Computed values

Within r2SCAN meta-GGA, Co2NiZnC (P4/mmm) is found to have a mean net atomic charge of Co from Bader analysis of 0.35 e, a mean net atomic charge of Ni from Bader analysis of 0.18 e, a mean net atomic charge of Zn from Bader analysis of 0.30 e and a mean net atomic charge of C from Bader analysis of -1.17 e.
CaCrO3 (P-1) was studied in r2SCAN+U, where its mean net atomic charge of Ca from Bader analysis equals 1.59 e, its mean net atomic charge of Cr from Bader analysis equals 2.06 e and its mean net atomic charge of O from Bader analysis equals -1.22 e.
BaGeTeO6 (P-31c) was studied in r2SCAN meta-GGA, where its mean net atomic charge of Ba from Bader analysis equals 1.71 e, its mean net atomic charge of Ge from Bader analysis equals 2.53 e, its mean net atomic charge of Te from Bader analysis equals 3.41 e and its mean net atomic charge of O from Bader analysis equals -1.27 e.
Ti12RhGa3 (P4/mmm) was studied in r2SCAN meta-GGA, where its mean net atomic charge of Ti from Bader analysis equals 0.63 e, its mean net atomic charge of Rh from Bader analysis equals -2.44 e and its mean net atomic charge of Ga from Bader analysis equals -1.72 e.
Within r2SCAN meta-GGA, Ru2HfSi (P4/mmm) is found to have a mean net atomic charge of Ru from Bader analysis of -0.90 e, a mean net atomic charge of Hf from Bader analysis of 1.64 e and a mean net atomic charge of Si from Bader analysis of 0.16 e.
Cs4La3PaSe8 (R-3m) was studied in r2SCAN+rVV10, where its mean net atomic charge of Cs from Bader analysis equals 0.76 e, its mean net atomic charge of La from Bader analysis equals 1.82 e, its mean net atomic charge of Pa from Bader analysis equals 2.03 e and its mean net atomic charge of Se from Bader analysis equals -1.32 e.
Sr3AsN (C2/m) was studied in r2SCAN+rVV10, where its mean net atomic charge of Sr from Bader analysis equals 1.34 e, its mean net atomic charge of As from Bader analysis equals -2.09 e and its mean net atomic charge of N from Bader analysis equals -1.91 e.
Within r2SCAN meta-GGA, FrCOF3 (P21/c) is found to have a mean net atomic charge of Fr from Bader analysis of 0.96 e, a mean net atomic charge of C from Bader analysis of 2.43 e, a mean net atomic charge of O from Bader analysis of -1.35 e and a mean net atomic charge of F from Bader analysis of -0.68 e.
Within r2SCAN+rVV10, Y2TeSeS (C2/m) is found to have a mean net atomic charge of Y from Bader analysis of 1.96 e, a mean net atomic charge of Te from Bader analysis of -1.29 e, a mean net atomic charge of Se from Bader analysis of -1.27 e and a mean net atomic charge of S from Bader analysis of -1.36 e.
Within r2SCAN+rVV10, Tl2CaPaTe4 (P2/m) is found to have a mean net atomic charge of Tl from Bader analysis of 0.49 e, a mean net atomic charge of Ca from Bader analysis of 1.46 e, a mean net atomic charge of Pa from Bader analysis of 1.87 e and a mean net atomic charge of Te from Bader analysis of -1.08 e.
LaCo2GeB (I4mm) was studied in r2SCAN meta-GGA, where its mean net atomic charge of La from Bader analysis equals 1.48 e, its mean net atomic charge of Co from Bader analysis equals -0.19 e, its mean net atomic charge of Ge from Bader analysis equals -0.54 e and its mean net atomic charge of B from Bader analysis equals -0.56 e.
Within r2SCAN meta-GGA, VMoFe2 (P4/mmm) is found to have a mean net atomic charge of V from Bader analysis of 0.80 e, a mean net atomic charge of Mo from Bader analysis of 0.09 e and a mean net atomic charge of Fe from Bader analysis of -0.45 e.
CaPd3Al2 (P6/mmm) was studied in r2SCAN meta-GGA, where its mean net atomic charge of Ca from Bader analysis equals 1.44 e, its mean net atomic charge of Pd from Bader analysis equals -1.55 e and its mean net atomic charge of Al from Bader analysis equals 1.61 e.
Ti2Sb (I4/mmm) was studied in r2SCAN meta-GGA, where its mean net atomic charge of Ti from Bader analysis equals 0.91 e and its mean net atomic charge of Sb from Bader analysis equals -1.82 e.
Sm3MnAlS7 (P63) was studied in r2SCAN meta-GGA, where its mean net atomic charge of Sm from Bader analysis equals 1.99 e, its mean net atomic charge of Mn from Bader analysis equals 1.21 e, its mean net atomic charge of Al from Bader analysis equals 2.36 e and its mean net atomic charge of S from Bader analysis equals -1.36 e.
Mg2VN3 (C2/c) was studied in r2SCAN meta-GGA, where its mean net atomic charge of Mg from Bader analysis equals 1.71 e, its mean net atomic charge of V from Bader analysis equals 2.02 e and its mean net atomic charge of N from Bader analysis equals -1.82 e.
Within r2SCAN meta-GGA, SrAuGa (Imm2) is found to have a mean net atomic charge of Sr from Bader analysis of 1.39 e, a mean net atomic charge of Au from Bader analysis of -1.19 e and a mean net atomic charge of Ga from Bader analysis of -0.20 e.
Within r2SCAN meta-GGA, Mg2Pd8Bi (Immm) is found to have a mean net atomic charge of Mg from Bader analysis of 1.60 e, a mean net atomic charge of Pd from Bader analysis of -0.48 e and a mean net atomic charge of Bi from Bader analysis of 0.68 e.
Within r2SCAN+rVV10, Hg3HfSe2Cl6 (P21/c) is found to have a mean net atomic charge of Hg from Bader analysis of 0.58 e, a mean net atomic charge of Hf from Bader analysis of 2.50 e, a mean net atomic charge of Se from Bader analysis of -0.12 e and a mean net atomic charge of Cl from Bader analysis of -0.67 e.
Within r2SCAN+rVV10, C3H6N10O2 (Pc) is found to have a mean net atomic charge of C from Bader analysis of 1.26 e, a mean net atomic charge of H from Bader analysis of 0.49 e, a mean net atomic charge of O from Bader analysis of -0.53 e and a mean net atomic charge of N from Bader analysis of -0.57 e.
Heusler Co2MnSi (Fm-3m) was studied in r2SCAN meta-GGA, where its mean net atomic charge of Co from Bader analysis equals -0.38 e, its mean net atomic charge of Mn from Bader analysis equals 0.62 e and its mean net atomic charge of Si from Bader analysis equals 0.14 e.
Pt9Cu2In (P4/mmm) was studied in r2SCAN meta-GGA, where its mean net atomic charge of Pt from Bader analysis equals -0.24 e, its mean net atomic charge of Cu from Bader analysis equals 0.51 e and its mean net atomic charge of In from Bader analysis equals 1.17 e.
W3MoSe4S4 (P-6m2) was studied in r2SCAN+rVV10, where its mean net atomic charge of W from Bader analysis equals 1.37 e, its mean net atomic charge of Mo from Bader analysis equals 1.03 e, its mean net atomic charge of Se from Bader analysis equals -0.54 e and its mean net atomic charge of S from Bader analysis equals -0.74 e.
Fe2Ni8Sn (C2/m) was studied in r2SCAN meta-GGA, where its mean net atomic charge of Fe from Bader analysis equals 0.46 e, its mean net atomic charge of Ni from Bader analysis equals -0.18 e and its mean net atomic charge of Sn from Bader analysis equals 0.48 e.
Within r2SCAN meta-GGA, SrLaIn4 (F-43m) is found to have a mean net atomic charge of Sr from Bader analysis of 1.25 e, a mean net atomic charge of La from Bader analysis of 1.22 e and a mean net atomic charge of In from Bader analysis of -0.62 e.
SrPd9Ge3 (C2/m) was studied in r2SCAN meta-GGA, where its mean net atomic charge of Sr from Bader analysis equals 1.41 e, its mean net atomic charge of Pd from Bader analysis equals -0.28 e and its mean net atomic charge of Ge from Bader analysis equals 0.36 e.
La2Rh3Si (R-3m) was studied in r2SCAN meta-GGA, where its mean net atomic charge of La from Bader analysis equals 1.31 e, its mean net atomic charge of Rh from Bader analysis equals -0.86 e and its mean net atomic charge of Si from Bader analysis equals -0.05 e.
Within r2SCAN meta-GGA, Sr2Au12Zn5 (R-3m) is found to have a mean net atomic charge of Sr from Bader analysis of 1.49 e, a mean net atomic charge of Au from Bader analysis of -0.45 e and a mean net atomic charge of Zn from Bader analysis of 0.49 e.
Within r2SCAN meta-GGA, Ba3ZnSb2O9 (P-3m1) is found to have a mean net atomic charge of Ba from Bader analysis of 1.59 e, a mean net atomic charge of Zn from Bader analysis of 1.43 e, a mean net atomic charge of Sb from Bader analysis of 3.00 e and a mean net atomic charge of O from Bader analysis of -1.36 e.
FeNi6Sb (P4/mmm) was studied in r2SCAN meta-GGA, where its mean net atomic charge of Fe from Bader analysis equals 0.54 e, its mean net atomic charge of Ni from Bader analysis equals -0.14 e and its mean net atomic charge of Sb from Bader analysis equals 0.29 e.
LaSbO4 (I41/a) was studied in r2SCAN meta-GGA, where its mean net atomic charge of La from Bader analysis equals 2.27 e, its mean net atomic charge of Sb from Bader analysis equals 2.91 e and its mean net atomic charge of O from Bader analysis equals -1.30 e.
Within r2SCAN meta-GGA, EuCu5 (P6/mmm) is found to have a mean net atomic charge of Eu from Bader analysis of 1.31 e and a mean net atomic charge of Cu from Bader analysis of -0.26 e.